Calculated properties

Al(100) surface carrying 9.4 adsorbed fluorine atoms per nm², with no termination before adsorption, 1.27 nm² cell; r²SCAN+rVV10 (remark: a rebuilt layer, which a real surface needn't reach); mean Bader charge before the modification, lifted surface Al bonded to 5 F of the added atoms 0.00 e; average Bader atomic charge after the modification, for lifted surface Al bonded to 5 of the added F 2.64 e; avg. d(Al–Al) of intact backbonds before modification (lifted surface Al bound to 5 added F) 2.821 angstrom; bond length d_avg after modification (unbroken backbonds to Al neighbors, lifted surface Al coordinated to 5 added F) 2.872 angstrom
clean RuAl(110) surface after uptake of 23.9 O atoms/nm², 1.00 nm² cell; r²SCAN+rVV10 (remark: a rebuilt layer, which a real surface needn't reach; r2SCAN+rVV10's magnetism here may be an artefact); pre-modification mean Bader charge of surface Al that becomes bonded to 4 added O 1.72 e; average Bader charge on surface Al atoms with 4 added O, after surface modification 2.45 e; initial mean bond distance to back-bonded Ru neighbors, intact bonds, for surface Al that takes up 4 added O 2.571 angstrom; final mean length of surviving Al–Ru back bonds at surface Al coordinated by 4 added O 2.807 angstrom
clean NiAl(110) surface after uptake of 13.0 N atoms/nm², 0.92 nm² cell; r²SCAN+rVV10 (remark: a rebuilt layer, which a real surface needn't reach); pre-modification mean Bader charge of surface Al that becomes bonded to 3 added N 1.51 e; average Bader charge on surface Al atoms with 3 added N, after surface modification 2.40 e; initial mean bond distance to back-bonded Ni neighbors, intact bonds, for surface Al that takes up 3 added N 2.521 angstrom; final mean length of surviving Al–Ni back bonds at surface Al coordinated by 3 added N 2.779 angstrom
fluorine-modified amorphous InGaZnO₄ (bare starting surface, 3.4 substitutions/nm², each replacing one O with 2 F), 1.16 nm² cell; r²SCAN+rVV10 (remark: a rebuilt layer, which a real surface needn't reach; one patch of a glass that a learned potential made); pre-modification mean Bader charge of surface In that becomes bonded to 1 added F 1.90 e; average Bader charge on surface In atoms with 1 added F, after surface modification 1.96 e; initial mean bond distance to back-bonded O neighbors, intact bonds, for surface In that takes up 1 added F 2.125 angstrom; final mean length of surviving In–O back bonds at surface In coordinated by 1 added F 2.115 angstrom
hydroxylated MgO(111), with 13.1 bridging OH per nm², after adsorbing 2.2 HF per nm², 0.92 nm² cell; r²SCAN+rVV10 (remark: a rebuilt layer, which a real surface needn't reach); mean Bader charge before the modification, lifted surface O bonded to 1 H of the added atoms -1.43 e; average Bader atomic charge after the modification, for lifted surface O bonded to 1 of the added H -1.22 e
HF-covered AlN(101̄0) (1.1 HF/nm², initially bare), 0.93 nm² cell; r²SCAN+rVV10; pre-modification mean Bader charge of surface Al that becomes bonded to 1 added F 2.43 e; average Bader charge on surface Al atoms with 1 added F, after surface modification 2.54 e; initial mean bond distance to back-bonded N neighbors, intact bonds, for surface Al that takes up 1 added F 1.810 angstrom; final mean length of surviving Al–N back bonds at surface Al coordinated by 1 added F 1.889 angstrom
initially bare Mo(100), after adsorbing 15.2 Cl per nm², 0.79 nm² cell; r²SCAN+rVV10 (remark: a rebuilt layer, which a real surface needn't reach; r2SCAN+rVV10's magnetism here may be an artefact); mean Bader charge before the modification, lifted surface Mo bonded to 5 Cl of the added atoms -0.10 e; average Bader atomic charge after the modification, for lifted surface Mo bonded to 5 of the added Cl 1.85 e
a rearranged form of fluorinated wurtzite ZnO(10-10), with F, after adsorbing 6.0 HF per nm², 1.34 nm² cell; r²SCAN+rVV10 (remark: a rebuilt layer, which a real surface needn't reach); mean Bader charge before the modification, lifted surface Zn bonded to 3 F of the added atoms 1.33 e; average Bader atomic charge after the modification, for lifted surface Zn bonded to 3 of the added F 1.47 e; mean length of the intact back bonds to F, O before the modification (lifted surface Zn bonded to 3 F of the added atoms) 1.982 Å; mean length of the intact back bonds to F, O after the modification (lifted surface Zn bonded to 3 F of the added atoms) 2.176 Å
Si(110) bearing one H per top Si atom, following adsorption of 4.8 HF per nm², 1.25 nm² cell; r²SCAN+rVV10 (remark: a rebuilt layer, which a real surface needn't reach); pre-modification mean Bader charge of surface Si that becomes bonded to 1 added H -0.01 e; average Bader charge on surface Si atoms with 1 added H, after surface modification 0.71 e; average backbond length to Si before the modification for surface Si bound to 1 of the added H (intact backbonds only) 2.353 angstrom; mean bond distance from surface Si carrying 1 added H to its back-bonded Si neighbors, intact bonds, after modification 2.340 angstrom
Br-substituted m-HfO₂(1̄11), initially bare, with 6.9 O per nm² removed and 2 Br added for each, 1.31 nm² cell; r²SCAN+rVV10 (remark: a rebuilt layer, which a real surface needn't reach); pre-modification mean Bader charge of surface Hf that becomes bonded to 2 added Br 2.69 e; average Bader charge on surface Hf atoms with 2 added Br, after surface modification 2.61 e; initial mean bond distance to back-bonded O neighbors, intact bonds, for surface Hf that takes up 2 added Br 2.149 angstrom; final mean length of surviving Hf–O back bonds at surface Hf coordinated by 2 added Br 2.082 angstrom
initially bare NiSi(010), in the setting Pnma, whose b is the shortest axis, after adsorbing 10.6 I per nm², 1.13 nm² cell; r²SCAN+rVV10 (remark: a rebuilt layer, which a real surface needn't reach; the starting surface has a lower form); mean Bader charge before the modification, lifted surface Si bonded to 3 I of the added atoms 0.29 e; average Bader atomic charge after the modification, for lifted surface Si bonded to 3 of the added I 1.22 e
a rearranged form of amorphous SiO2 with F, after replacing 1.4 O per nm² by 2 F each, 1.45 nm² cell; r²SCAN+rVV10 (remark: one patch of a glass that a learned potential made); pre-modification mean Bader charge of surface Si that becomes bonded to 1 added F 3.37 e; average Bader charge on surface Si atoms with 1 added F, after surface modification 3.38 e; initial mean bond distance to back-bonded O neighbors, intact bonds, for surface Si that takes up 1 added F 1.619 angstrom; final mean length of surviving Si–O back bonds at surface Si coordinated by 1 added F 1.606 angstrom
HCl-adsorbed hydroxylated β-Ga₂O₃(010) (0.7 HCl/nm² on a surface with 5.8 terminal and 5.8 bridging OH/nm²), 1.37 nm² cell; r²SCAN+rVV10; pre-modification mean Bader charge of surface O that becomes bonded to 1 added H -1.26 e; average Bader charge on surface O atoms with 1 added H, after surface modification -1.21 e
pristine rutile TiO₂(110) after adsorption of 1.7 HF/nm², 1.15 nm² cell; r²SCAN+rVV10 (remark: a rebuilt layer, which a real surface needn't reach; sensitive to the slab's thickness); pre-modification mean Bader charge of surface Ti that becomes bonded to 1 added F 2.33 e; average Bader charge on surface Ti atoms with 1 added F, after surface modification 2.38 e; initial mean bond distance to back-bonded O neighbors, intact bonds, for surface Ti that takes up 1 added F 1.978 angstrom; final mean length of surviving Ti–O back bonds at surface Ti coordinated by 1 added F 1.967 angstrom
initially bare Si0.5Ge0.5(100), with buckled dimers (p(2×2)), after adsorbing 9.8 F per nm², 1.23 nm² cell; r²SCAN+rVV10 (remark: a rebuilt layer, which a real surface needn't reach; one random arrangement of the alloy); mean Bader charge before the modification, lifted surface Si bonded to 3 F of the added atoms 0.12 e; average Bader atomic charge after the modification, for lifted surface Si bonded to 3 of the added F 2.65 e
Ru(0001) surface carrying 23.8 adsorbed fluorine atoms per nm², with no termination before adsorption, 0.76 nm² cell; r²SCAN+rVV10 (remark: a rebuilt layer, which a real surface needn't reach); mean Bader charge before the modification, lifted surface Ru bonded to 6 F of the added atoms -0.06 e; average Bader atomic charge after the modification, for lifted surface Ru bonded to 6 of the added F 2.27 e